{"compound": "Al1 Fe1 Mn2 Nb2", "space_group": "No. 63", "method": "r2SCAN meta-GGA", "density of states within about 0.4 eV of the Fermi level [states/eV per atom]": 0.838, "spin polarisation near the Fermi level [%]": 4.59, "shear modulus (Hill average) [GPa]": 90.04, "Young's modulus (Hill average) [GPa]": 222.2, "largest spin moment on one atom [μB]": 2.134, "energy of mixing from Nb2Mn3Al and Nb2Fe3Al in the P63/mmc structure [meV/atom]": -15.76}
{"compound": "L21 NbRu2Al", "method": "BLYP", "density of states within about 0.4 eV of the Fermi level [states/eV per atom]": 0.138}
{"compound": "Ir2Si", "space_group": "Pnma", "system": "Cu substituting for Si, 12.5% Cu", "method": "GGA-PBEsol", "density of states within about 0.4 eV of the Fermi level [states/eV per atom]": 0.532}
{"compound": "C1 Si11", "space_group": "No. 156", "system": "arsenic replacing silicon (As_Si) (site 4 of 11), 9.09% As", "method": "r2SCAN meta-GGA", "density of states within about 0.4 eV of the Fermi level [states/eV per atom]": 0.264}
{"compound": "C2 Mg1 Zr3", "space_group": "No. 194", "system": "neutral interstitial argon (Ar_i), 36-atom cell", "method": "r2SCAN meta-GGA", "density of states within about 0.4 eV of the Fermi level [states/eV per atom]": 0.478}
{"compound": "Al6 Ni1 Zn2", "space_group": "No. 157", "system": "neutral nickel on the aluminum site (Ni_Al) (4-fold site), 27-atom cell", "method": "DFT-LDA", "density of states within about 0.4 eV of the Fermi level [states/eV per atom]": 0.376}
{"compound": "Ca6MoO8", "space_group": "I4/mmm", "system": "Cu substituting for Ca, 1 in 12", "method": "PBEsol+SOC", "density of states within about 0.4 eV of the Fermi level [states/eV per atom]": 0.271, "net spin moment of the cell [μB]": 2.989, "largest spin moment on one atom [μB]": 1.369, "largest orbital moment on one atom, in size [μB]": 0.166}
{"compound": "Al3 Ru2", "space_group": "No. 139", "system": "tantalum replacing ruthenium (Ta_Ru), 1 in 10", "method": "mBEEF", "density of states within about 0.4 eV of the Fermi level [states/eV per atom]": 0.271}
{"compound": "ordered In2S0.5SeTe1.5", "space_group": "No. 8", "system": "antimony replacing tellurium (Sb_Te) (site 1 of 3), 1 in 9", "method": "SOGGA", "density of states within about 0.4 eV of the Fermi level [states/eV per atom]": 0.320}
{"compound": "Hf1 La1 N3 Nb1", "space_group": "No. 11", "method": "r2SCAN meta-GGA", "density of states within about 0.4 eV of the Fermi level [states/eV per atom]": 0.315}
{"compound": "Nb4 Ti4 Zn1", "space_group": "No. 139", "system": "neutral niobium on the titanium site (Nb_Ti), 27-atom cell", "method": "HSE06 hybrid DFT", "density of states within about 0.4 eV of the Fermi level [states/eV per atom]": 0.953}
{"compound": "ordered RuGe0.125Si0.875", "space_group": "No. 123", "method": "LAK", "density of states within about 0.4 eV of the Fermi level [states/eV per atom]": 0.142}